{"compound": "sellaite (MgF2)", "method": "PBE0", "remark": "the highest polar mode's", "transverse optical phonon frequency at the Γ point [cm-1]": 444}
{"compound": "cubic BaF2", "space_group": "#225", "method": "rev-vdW-DF2", "transverse optical phonon frequency at the Γ point [cm-1]": 181, "experimental value": "zone-centre TO phonon = 188 cm⁻¹"}
{"compound": "GaN", "method": "PBE", "remark": "the highest polar mode's", "transverse optical phonon frequency at the Γ point [cm-1]": 525, "experimental value": "zone-centre TO phonon = 558.8 cm⁻¹ (E1, Raman)"}
{"compound": "VNdO4", "space_group": "#141", "method": "LDA", "remark": "the highest polar mode's", "transverse optical phonon frequency at the Γ point [cm-1]": 829}
{"compound": "Ca(OH)2", "space_group": "P-3m1", "method": "HSE06+D3", "remark": "the highest polar mode's", "transverse optical phonon frequency at the Γ point [cm-1]": 3873}
{"compound": "rocksalt NbC", "space_group": "#225", "method": "LDA", "transverse optical phonon frequency at the Γ point [cm-1]": 551, "experimental value": "zone-centre TO phonon = 17 THz (zone-centre optical mode, TO and LO not distinguished)"}
{"compound": "alpha-CsCl", "space_group": "Pm-3m", "method": "revPBE", "transverse optical phonon frequency at the Γ point [cm-1]": 51.8, "experimental value": "zone-centre TO phonon = 99 cm⁻¹ (infrared reflectivity oscillator fit)"}
{"compound": "tetragonal BiOI", "space_group": "P4/nmm", "method": "r²SCAN", "remark": "the highest polar mode's", "transverse optical phonon frequency at the Γ point [cm-1]": 450}
{"compound": "calcite-type FeBO3", "space_group": "#167", "method": "r2SCAN+U, with HSE06's ε∞", "remark": "the highest polar mode's", "transverse optical phonon frequency at the Γ point [cm-1]": 1190}
{"compound": "rutile SnO2", "method": "revPBE", "remark": "the highest polar mode's", "transverse optical phonon frequency at the Γ point [cm-1]": 533}
{"compound": "niningerite (MgS)", "method": "vdW-DF2", "transverse optical phonon frequency at the Γ point [cm-1]": 186, "experimental value": "zone-centre TO phonon = 251 cm⁻¹ (NaCl type)"}
{"compound": "Ge", "method": "r2SCAN+D3", "transverse optical phonon frequency at the Γ point [cm-1]": 301, "LO(Γ) frequency [cm-1]": 301, "experimental value": "zone-centre TO phonon = 9.12 THz, or 304 cm⁻¹ (diamond), zone-centre LO phonon = 302 cm⁻¹"}